Computed values

r2SCAN meta-GGA run on K2InGaSeS3 in C2/c finished: bulk modulus = 29 GPa
r²SCAN+U run on Mg3IrW4O16 in P2/c finished: net magnetic moment = 0.04 μB/atom
r2SCAN meta-GGA run on RhIrO4 in Cmmm, (130) surface finished: surface energy = 1.88 J/m2
r²SCAN+rVV10 run on Ta8Mo4AsSe23 in Cm finished: density = 7.98 g/cm³, energy above competing phases = 25 meV/atom, cohesive energy = 5.17 eV/atom, states at Fermi level = 0.28 per eV per atom
r2SCAN meta-GGA run on La3In2Al3O12 in Ia-3d finished: shear modulus = 72 GPa, Young's modulus = 188 GPa
r2SCAN meta-GGA run on Heusler Ru2HfAl finished: density = 11.20 g/cm³, energy above competing phases = 13 meV/atom, cohesive energy = 6.43 eV/atom, states at Fermi level = 0.88 per eV per atom
HSE06 hybrid DFT run on LiAgF4 in P2_1/c finished: theoretical band gap = 3.18 eV
r2SCAN meta-GGA run on BiNb5O15 in P-1 finished: density = 5.87 g/cm³, energy above competing phases = 56 meV/atom, cohesive energy = 6.20 eV/atom
r²SCAN+rVV10 run on Sr3BSbN2 in Pm-3m, neutral vacancy on the N sublattice (V_N), μ_N at the N-rich limit finished: formation energy = 4.05 eV
r²SCAN+rVV10 run on HgZn4BeTe6 in P-42_1m finished: volume = 28.0 Å³/atom
HSE06 hybrid DFT run on KLiO in Pnma finished: theoretical band gap = 4.12 eV
DD-r²SCANH with spin-orbit coupling run on CuInHfS4 in P4_122 finished: excess of the least direct gap over the band gap by DD-r2SCANH = 0.00 eV
HSE06 hybrid DFT run on SrYbBe4N4 in I422 finished: theoretical band gap = 1.56 eV
r²SCAN+rVV10 run on InGa3 in I-42d finished: net magnetic moment = 0.00 μB/atom
r2SCAN meta-GGA run on Ca2Hg5In in Pmmn, (001) surface (remark: on (001), next to Ca) finished: barrier to splitting gaseous CO2 in r2SCAN = 0.79 eV, barrier to splitting adsorbed CO2 in r2SCAN = 1.39 eV, transition-state energy for splitting CO2 in r2SCAN = 0.79 eV, energy of CO2's fragments side by side in r2SCAN = 0.65 eV
r2SCAN meta-GGA run on ScSF in P4_2/mmc finished: formation energy = -3.10 eV/atom
r²SCAN+U+rVV10 run on MnV2F12 in P2_1 finished: volume = 12.3 Å³/atom
r2SCAN meta-GGA run on KSr2Nb3Os8Sn5 in P4/mmm finished: bulk modulus = 51 GPa
r²SCAN+U run on V3O4 in I41md finished: volume = 10.8 Å³/atom
r2SCAN meta-GGA run on CeSi in Cmcm finished: formation energy = -0.75 eV/atom
r²SCAN+rVV10 run on CaFe2O4-type BaLa2O4 finished: density = 6.45 g/cm³, energy above competing phases = -12 meV/atom, cohesive energy = 6.65 eV/atom
r²SCAN+rVV10 run on Cs2Li2Ba2MgF10 in I4/mmm finished: bulk modulus = 54 GPa
r2SCAN meta-GGA run on Ti3Ag4C2 in P-3m1 finished: net magnetic moment = 0.00 μB/atom
r2SCAN meta-GGA run on Ti3Si in P6_3/mmc finished: density = 4.61 g/cm³, energy above competing phases = 59 meV/atom, cohesive energy = 5.16 eV/atom, states at Fermi level = 0.82 per eV per atom
HSE06 hybrid DFT run on EuIn11Ge6Te35I in P1 finished: theoretical least direct gap = 1.39 eV
r2SCAN meta-GGA run on TlMg3Te24O52 in R3, treated as non-magnetic finished: formation energy = -1.21 eV/atom
r2SCAN meta-GGA run on HfNi2Si2 in I4/mmm finished: shear modulus = 86 GPa, Young's modulus = 224 GPa
r2SCAN meta-GGA run on YNi4Zn2 in I4/mmm, (112) surface (remark: on (112), N next to Ni and Y, H to Ni) finished: barrier to splitting adsorbed NH3 in r2SCAN = 0.99 eV, transition-state energy for splitting NH3 in r2SCAN = -0.04 eV, energy of NH3's fragments side by side in r2SCAN = -1.37 eV
r2SCAN meta-GGA run on GeO2 in Pbcn, (110) surface finished: ionization energy = 7.65 eV
r2SCAN meta-GGA run on Mg2OTe in P4/nmm finished: volume = 17.6 Å³/atom
r²SCAN+rVV10 run on Na2(NH3)H2 in Cm finished: density = 1.14 g/cm³, energy above competing phases = 60 meV/atom, cohesive energy = 2.62 eV/atom
r2SCAN meta-GGA run on LiMgSn2Ta3WO16 in P-42_1m finished: theoretical band gap = 3.37 eV